{"formula": "dissociation of adsorbed SiHCl₃ into adsorbed SiCl₃ and H on Br-covered, Si-terminated tetragonal WSi₂(112) (6.4 Br nm⁻²)", "case": "1.24 nm² cell", "xc": "r2SCAN+rVV10//rev-vdW-DF2", "remark": "the same calculation in rev-vdW-DF2 missed its lab check on clean surfaces' barriers; the surface itself rearranges; the layer has a lower arrangement that the search missed; the barrier may be too high, as the path starts above the reactants' lowest state; the layer rearranges into a higher form than its reference, and a lower one may exist", "activation barrier relative to the adsorbed reactant [eV]": 1.70}
{"formula": "amorphous Ga-Zn-O with Ga:Zn = 1:1", "case": "Zn atom (bonded to 4 O; 2.50 Å from the defect) at interstitial H (charge +1; as a hydroxyl; nearest metals Ga at 2.4 Å, Zn at 2.5 Å, Ga at 2.6 Å, Zn at 3.1 Å and Zn at 3.1 Å)", "xc": "r2SCAN", "remark": "not checked against measurements; a learned potential made the glass; includes a lasting rearrangement of the glass; without the cell's charged background, about 0.2 eV higher per unit of positive charge; with the core hole its sign may differ", "initial-state ΔBE(Zn 1s) vs. the Zn mean in the defect-free film [eV]": 0.10, "initial-state contribution to the Zn 1s binding energy shift, referenced to the same atom with no defect present [eV]": 0.08}
{"formula": "ZnO (space group P63mc) doped with 1.2×10²¹ cm⁻³ As (2.78% of the Zn sublattice)", "case": "periodic array of neutral dopants, at the undoped r2SCAN lattice, site symmetry m, no spin-orbit coupling", "xc": "r2SCAN", "remark": "not checked against measurements; another form is close in energy, and other methods may prefer it", "Fermi level relative to the conduction band minimum of the undoped host at the same electron concentration with a jellium background [eV]": 1.222}
{"formula": "(110)-cut slab of alpha-PbO₂-type GeO₂ (Pbcn) with 2 cationic layers and vacuum on both sides", "case": "indexed on a 4.3 × 5.3 × 4.8 Å cell, bare", "xc": "r2SCAN+rVV10", "remark": "not checked against measurements", "mean cation Bader charge QB in cation layer 1 from the surface, averaged over the upper and lower faces [e]": 2.52}
{"formula": "clean (110)-oriented InAs surface", "case": "surface In atom (bonded to 3 As, and to C of the adsorbate; 0.1 Å below the adsorbate-free surface's top heavy atom) beside the adsorbed product of the step AlMe3 → AlMe2* + Me*, coverage 0.64 per nm²", "xc": "r2SCAN ΔSCF on r2SCAN+rVV10 geometries", "remark": "its lab check passed, but had no case like this; the product may have lower forms", "In 3d5/2 chemical shift referenced to the substrate's own In 3d5/2 line [eV]": -0.26, "initial-state part of BE(In 3d5/2) − BE(substrate In 3d5/2) [eV]": -0.51, "final-state contribution to the In 3d5/2 core-level shift relative to the substrate peak [eV]": 0.25}
{"formula": "the aqueous cleavage of the Si-P bond of SiF3-PH2 (a cluster model of phosphorus-doped silicon) by water", "case": "3 further explicit waters, in pure water, associative path", "xc": "r2SCAN-D4/SMD//B3LYP-D4", "remark": "this method missed its lab check; no saddle was found, so a constrained structure stands in for it", "G(TS1) − G(separated reactants) for Si–O formation at 25 °C [kJ mol⁻¹]": 24.3, "Gibbs energy change from the isolated reactants to the fourth transition state (silicon–oxygen bond formation) at 25 °C [kJ mol⁻¹]": 6.6}
{"formula": "migration of S along a Σ3 [11̄0](111) symmetric tilt grain boundary in fcc-Ir", "xc": "RPBE", "remark": "the same calculation in r2SCAN missed its lab check", "migration barrier of the S_Ir–V_Ir complex in the [11̄0] direction [eV]": 2.11, "migration barrier of the S_Ir–V_Ir complex in the [112̄] direction [eV]": 2.11}
{"formula": "GaSb", "case": "vacancy-Si pair (V_Sb–Si_Sb), in its lowest form at each charge", "xc": "r2SCAN", "remark": "not checked against measurements", "lowest principal value of the defect elastic dipole, q = +2, Fermi energy at the valence-band maximum (expansion positive) [eV]": 4.2, "intermediate principal double-force moment of the defect (elastic dipole, positive = expansive), charge +2, Fermi level at the top of the valence band [eV]": 4.2, "elastic dipole tensor, max. principal value (q = +2, EF at VBM, > 0 for expansion) [eV]": 5.0}
{"formula": "monoclinic HfO₂", "case": "H-Nb pair (Hᵢ–Nb_Hf), charge -1, C1 symmetry, local vibrational mode: the highest of 3, mainly a stretch of Nb-H", "xc": "r2SCAN", "harmonic vibrational frequency [cm^-1]": 1770, "wavenumber ν̃ in the harmonic approximation for ²H on the defect's H site [cm^-1]": 1262}
{"formula": "reactant complex of the gas-phase insertion ScCp2Cl + SiH2 → Sc(SiH2Cl)Cp2", "case": "singlet", "xc": "PW6B95-D3(BJ)//ωB97X-D3(BJ)", "remark": "not checked against measurements", "ΔH_298 with respect to the isolated reactants [kJ mol⁻¹]": -113.0}
{"formula": "amorphous In-Ga-Zn oxide (In:Ga:Zn = 2:3:1)", "case": "H atom (of a hydroxyl; nearest O at 0.978 and 2.08 Å; its O has Ga at 1.88 Å (which has 4 O), In at 2.22 Å (5 O)) at interstitial H (charge +1; as a hydroxyl; nearest metals Ga at 2.3 Å, Zn at 2.5 Å, In at 2.6 Å, Ga at 3.0 Å and In at 3.2 Å)", "xc": "HSE06 on r2SCAN geometries", "remark": "such values missed their lab check, which had only other elements; a learned potential made the glass", "²H quadrupole coupling constant C_Q [MHz]": 0.260, "asymmetry parameter of the nuclear quadrupole interaction": 0.10}
{"formula": "the gas-phase protolysis Pt(CH3)3Cp + HI → Pt(CH3)2CpI + CH4", "xc": "ωB97M-V//ωB97X-D3(BJ)", "remark": "this method missed its lab check on activation energies", "298 K enthalpy of the transition structure for elementary step 1 of 2 on the singlet PES relative to infinitely separated reactants [kJ mol⁻¹]": 93.1}